Computed values

clean β-Si₃N₄(0001) slab, surface N atom (bonded to 2 Si, and to Ga of the adsorbate; 0.4 Å below the adsorbate-free surface's top heavy atom; one of 3 alike) beside reacted GaMe3 (split into Ga (on N) and 3 × CH3 (on Si)), surface coverage 0.67 nm⁻²
functional: HSE06 ΔSCF on r²SCAN+rVV10 geometries
remark: its lab check passed, but had no case like this; the surface is metastable, as it has a lower form; other products may be lower
core-level N 1s binding energy (from the vacuum level of the adsorbate-free surface, calibrated to one measured line): 402.66 eV
core-level N 1s binding-energy shift (relative to the substrate's own line): 0.00 eV

hydroxylated monoclinic ZrO2(-111), with 4.5 bridging OH per nm², N atom (in C6H6N; bonded to H and C, and to Zr of the surface) of the adsorbed product of the step OH* + aniline → NHPh* + H2O, coverage 0.75 per nm²
functional: r²SCAN ΔSCF on r²SCAN+rVV10 geometries
remark: its lab check passed, but had no case like this; the product may have lower forms
core-level N 1s binding energy (from the vacuum level of the adsorbate-free surface, calibrated to one measured line): 401.98 eV

bare tetragonal W2N(001), of the β-Mo2N type
functional: r²SCAN ΔSCF on r²SCAN+rVV10 geometries
remark: its lab check passed, but had no case like this; the surface is metastable, as it has a lower form
core-level N 1s binding energy (interior line, in the bulk, from the Fermi level, calibrated to one measured line): 398.43 eV

pristine AlN(101̄0), surface N atom (bonded to 2 Al, and to Mo of the adsorbate; 0.2 Å above the adsorbate-free surface's top heavy atom) beside reacted MoO2Cl2 (split into ClMoO2 (on Al and N) and Cl (on Al)), surface coverage 1.08 nm⁻²
functional: r²SCAN ΔSCF on r²SCAN+rVV10 geometries
remark: its lab check passed, but had no case like this; other products may be lower
core-level N 1s binding energy (from the vacuum level of the adsorbate-free surface, calibrated to one measured line): 401.43 eV
core-level N 1s binding-energy shift (relative to the substrate's own line): 0.33 eV
initial-state part of the N 1s shift (relative to the substrate's own line): 0.70 eV
final-state (screening) part of the N 1s shift (relative to the substrate's own line): -0.37 eV

bare Mo(110), N atom (in C4H12NSi; bonded to 2 C and Si, and to Mo of the surface) of reacted SiMe3(NMe2) (split into C4H12NSi (on Mo) and CH3 (on Mo)), coverage 0.89 per nm²
functional: PBEsol ΔSCF on r²SCAN+rVV10 geometries
remark: its lab check passed, but had no case like this; other products may be lower
core-level N 1s binding energy (from the Fermi level, calibrated to one measured line): 399.27 eV

clean (111) surface of rhodium, N atom (bonded to 2 C and Zr) of intact adsorbed Zr(NMe2)4, surface coverage 1.01 nm⁻²
functional: RPBE ΔSCF on r²SCAN+rVV10 geometries
remark: its lab check passed, but had no case like this; the hole is probably overscreened in this small cell; a charge-transfer final state, so the main line may lie higher
core-level N 1s binding energy (from the Fermi level, calibrated to one measured line): 397.81 eV

α-cristobalite SiO2(101) with 4.9 single silanols per nm², N atom (in C6H19HfInN3O2; bonded to 2 C and Hf; one of 2 alike) of the adsorbed product of the step In-O-H* + Hf(NMe2)4 → In-O-Hf(NMe2)3* + HNMe2 (earlier: InMe3 binds at O-H and loses Me as CH4, then H2O replaces the grafted group's Me with OH, releasing CH4 (twice)), coverage 0.61 per nm²
functional: r²SCAN ΔSCF on r²SCAN+rVV10 geometries
remark: its lab check passed, but had no case like this; the product may have lower forms
core-level N 1s binding energy (from the vacuum level of the adsorbate-free surface, calibrated to one measured line): 403.70 eV

amorphous InGaZnO₄ with a surface OH density of 6.9 nm⁻², N atom (bonded to 2 C and Zr; accepting an H bond from O; one of 3 alike) of intact adsorbed Zr(NMe2)4, surface coverage 0.86 nm⁻²
functional: r²SCAN ΔSCF on r²SCAN+rVV10 geometries
remark: its lab check passed, but had no case like this; one small patch, and a learned potential made the glass; the surface is metastable, as it has a lower form; at best metastable, as a reacted form is lower
core-level N 1s binding energy (from the vacuum level of the adsorbate-free surface, calibrated to one measured line): 402.65 eV

pristine GaN(101̄0), N atom (in C2H6N; bonded to 2 C, and to 2 Ga of the surface) of the adsorbed product of the step Hf(NMe2)4 → Hf(NMe2)3* + NMe2*, surface coverage 1.01 nm⁻²
functional: HSE06 ΔSCF on r²SCAN+rVV10 geometries
remark: its lab check passed, but had no case like this; the product may have lower forms
core-level N 1s binding energy (from the vacuum level of the adsorbate-free surface, calibrated to one measured line): 403.33 eV
core-level N 1s binding-energy shift (relative to the substrate's own line): 1.54 eV

TiN(001)/m-ZrO₂(010)/TiN(001) stack with 5.5 extra O atoms per nm², mean line of the regular N atoms inside the electrode in a stack
functional: PBEsol ΔSCF on r²SCAN geometries
remark: one small model of the interface
core-level N 1s binding energy (from the Fermi level, calibrated to one measured line): 397.40 eV

bare Si(100), with buckled dimers (p(2×2)), N atom (bonded to H and 2 C, and to Si of the surface) of intact adsorbed HNEtMe, coverage 0.85 per nm²
functional: r²SCAN ΔSCF on r²SCAN+rVV10 geometries
core-level N 1s binding energy (from the vacuum level of the adsorbate-free surface, calibrated to one measured line): 406.20 eV

TiN(111), with a full layer of O in the places of the next N, surface N atom (bonded to 6 Ti; 2.2 Å below the surface's top heavy atom; one of 12 alike)
functional: PBEsol ΔSCF on r²SCAN+rVV10 geometries
remark: its lab check passed, but had no case like this; an idealized termination
core-level N 1s binding energy (from the Fermi level, calibrated to one measured line): 397.35 eV
core-level N 1s binding-energy shift (relative to the substrate's own line): -0.08 eV

Ir(111), with a quarter layer of O in fcc hollows (2×2), N atom (bonded to 2 C and Zr; N-C 1.37 to 1.45 Å, N-Zr 2.15 Å; one of 2 alike) of intact adsorbed ZrCp(NMe2)3, coverage 0.98 per nm²
functional: RPBE ΔSCF on r²SCAN+rVV10 geometries
remark: its lab check passed, but had no case like this
core-level N 1s binding energy (from the Fermi level, calibrated to one measured line): 397.42 eV

gaseous butylamine (BuNH2), N atom (bonded to 2 H and C), one molecule in free space
functional: RPBE ΔSCF on r²SCAN+rVV10 geometries
core-level N 1s binding energy (from the vacuum level, calibrated to one measured line): 404.71 eV
core-level N 1s binding-energy shift (relative to N bonded to 3 H in gaseous NH3): -0.81 eV

hydroxylated anatase TiO₂(001) surface (4.7 terminal OH/nm²), N atom (in C4H13N2OTi; bonded to 2 C and Ti; one of 2 alike) of the adsorbed product of the step O-Ti(NMe2)3* + H2O → O-Ti(NMe2)2(OH)* + HNMe2 (earlier: Ti(NMe2)4 binds at O-H and loses NMe2 as HNMe2), surface coverage 0.78 nm⁻²
functional: r²SCAN ΔSCF on r²SCAN+rVV10 geometries
remark: its lab check passed, but had no case like this; the real surface's full reconstruction is left out; the product may have lower forms
core-level N 1s binding energy (from the vacuum level of the adsorbate-free surface, calibrated to one measured line): 402.86 eV

non-crystalline HfO₂ layer over a non-crystalline In₃GaZn₂O₈ underlayer, added N atom (bonded to 1 H at 1.02 Å, 1 Zn at 2.07 Å and 3 In at 2.15 to 2.36 Å; 2.6 Å into the amorphous In3GaZn2O8 from the interface) at N on O's site with added H (charge 0; 2.4 Å into the amorphous In3GaZn2O8 from the interface) in a stack
functional: PBEsol ΔSCF on HSE06 geometries
remark: atoms' shifts narrowly missed their lab check; one small model of the interface; a lower structure may be missing
core-level N 1s binding energy (from the valence band maximum of amorphous In3GaZn2O8, calibrated to one measured line): 395.89 eV

pristine NiAl(110), N atom (bonded to 2 H and C, and to Al of the surface) of intact adsorbed tBuNH2, surface coverage 1.08 nm⁻²
functional: PBEsol ΔSCF on r²SCAN+rVV10 geometries
remark: its lab check passed, but had no case like this
core-level N 1s binding energy (from the Fermi level, calibrated to one measured line): 399.86 eV

CoSi₂(111) without adsorbates, its outer trilayer consisting of one Co plane between two Si planes, N atom (bonded to 2 C and Hf, and to Si of the surface; one of 3 alike) of intact adsorbed Hf(NMe2)4, surface coverage 0.91 nm⁻²
functional: RPBE ΔSCF on r²SCAN+rVV10 geometries
remark: its lab check passed, but had no case like this
core-level N 1s binding energy (from the Fermi level, calibrated to one measured line): 398.99 eV

Ru(0001) with a quarter monolayer of atomic oxygen adsorbed at hcp hollows in a (2×2) arrangement, N atom (bonded to 2 C and Hf; one of 2 alike) of intact adsorbed Hf(NMe2)4, surface coverage 0.99 nm⁻²
functional: r²SCAN ΔSCF on r²SCAN+rVV10 geometries
remark: its lab check passed, but had no case like this
core-level N 1s binding energy (from the Fermi level, calibrated to one measured line): 397.59 eV

m-HfO₂(001) between two TaN(001) contacts, N atom (bonded to 5 Ta at 2.12 to 2.32 Å; in the electrode's outer plane) in a stack
functional: PBEsol ΔSCF on r²SCAN geometries
remark: atoms' shifts narrowly missed their lab check; one small model of the interface; the stack has a lower, rebuilt form
core-level N 1s binding energy (from the Fermi level, calibrated to one measured line): 398.01 eV
core-level N 1s binding-energy shift (relative to the mean line inside the electrode): 0.00 eV
initial-state part of the N 1s shift (relative to the mean line inside the electrode): 0.04 eV
final-state (screening) part of the N 1s shift (relative to the mean line inside the electrode): -0.04 eV

monoclinic HfO₂(001) hydroxylated to 7.6 bridged OH groups/nm², N atom (in C6H17HfN2O; bonded to 2 C and Hf; one of 2 alike) of the adsorbed product of the step O-Hf(NEtMe)3* + H2O → O-Hf(NEtMe)2(OH)* + HNEtMe (earlier: Hf(NEtMe)4 binds at O-H and loses NEtMe as HNEtMe), surface coverage 0.95 nm⁻²
functional: PBEsol ΔSCF on r²SCAN+rVV10 geometries
remark: its lab check passed, but had no case like this; the product may have lower forms
core-level N 1s binding energy (from the vacuum level of the adsorbate-free surface, calibrated to one measured line): 402.42 eV

TiN(001)/a-HfO₂/a-SiO₂/TiN(001) with 1.7 nm⁻² of excess O, added N atom (bonded to 1 Ti at 1.89 Å and 2 Hf at 1.96 to 2.07 Å; 2.0 Å into the amorphous HfO2 from the electrode's outer plane) at N on O's site (2.0 Å into the amorphous HfO2 from the electrode's outer plane) in a stack
functional: r²SCAN ΔSCF
remark: atoms' shifts narrowly missed their lab check; one small model of the interface
core-level N 1s binding energy (from the Fermi level, calibrated to one measured line): 395.74 eV
core-level N 1s binding-energy shift (relative to the mean line inside the electrode without the defect): -1.44 eV

gaseous ethylenediamine, N atom (bonded to 2 H and C; N-C 1.46 Å), isolated molecule
functional: RPBE ΔSCF on r²SCAN+rVV10 geometries
core-level N 1s binding energy (from the vacuum level, calibrated to one measured line): 404.47 eV
core-level N 1s binding-energy shift (relative to N bonded to 3 H in gaseous NH3): -1.05 eV

hydroxylated α-Al2O3(0001), with 15.3 bridging OH per nm², N atom (in C6H16HfN2; bonded to 2 C and Hf; accepting an H bond from O; one of 2 alike) of the adsorbed product of the step O-H* + O-Hf(NEtMe)3* → (O)2Hf(NEtMe)2* + HNEtMe (earlier: Hf(NEtMe)4 binds at O-H and loses NEtMe as HNEtMe), coverage 0.73 per nm²
functional: PBEsol ΔSCF on r²SCAN+rVV10 geometries
remark: its lab check passed, but had no case like this; the product may have lower forms
core-level N 1s binding energy (from the vacuum level of the adsorbate-free surface, calibrated to one measured line): 401.69 eV